Calculated properties

formula & space group & case & theory & a-axis lattice thermal conductivity of a single 100 nm grain [W/(m·K)] & lattice contribution to the thermal conductivity along b within one grain of size 100 nm [W/(m·K)] & lattice contribution to the thermal conductivity along c within one grain of size 100 nm [W/(m·K)] \\
\hline
monoclinic hafnium molybdenum oxide HfMoO$_{4}$ & #12 & temp. 600 K & r²SCAN+U & 5.3 & 6.8 & 12 \\
orthorhombic BaLaAgTe$_{2}$S & #63 & temp. 300 K & r²SCAN+rVV10 & 1.7 & 1.0 & 1.5 \\
orthorhombic Mg$_{2}$OSe & #59 & temp. 600 K & DFT-r2SCAN & 2.9 & 4.8 & 2.0 \\
BaAu2SiSe4 & I222 & at 600 K & r²SCAN+rVV10 & 0.73 & 0.26 & 0.49 \\
NaTl3Cu4Te2O12 & C2/m & at 300 K & DFT-r2SCAN & 0.37 & 0.89 & 1.2 \\
rhombohedral CrSiSe$_{3}$ & #148 & temp. 600 K & r²SCAN+rVV10 & 7.4 & 7.4 & 0.62 \\
tetragonal ordered MgSn$_{0.5}$Si$_{0.5}$P$_{2}$ & #82 & temp. 600 K & DFT-r2SCAN & 4.3 & 4.3 & 3.9 \\
BaY2Te4 & Pnma & at 300 K & r²SCAN+rVV10 & 0.90 & 2.2 & 0.97 \\
monoclinic sodium cerium sulfide Na$_{2}$CeS$_{3}$ & #12 & temp. 300 K & DFT-r2SCAN & 1.7 & 1.5 & 1.1 \\
orthorhombic Zr$_{2}$O(AsO$_{4}$)$_{2}$ & #64 & temp. 600 K & DFT-r2SCAN & 1.7 & 2.0 & 1.8 \\
TmPO4 & I41/amd & at 600 K & DFT-r2SCAN & 4.9 & 4.9 & 6.2 \\
orthorhombic antiperovskite Ca$_{3}$AsN & - & temp. 300 K & DFT-r2SCAN & 2.1 & 2.0 & 2.1 \\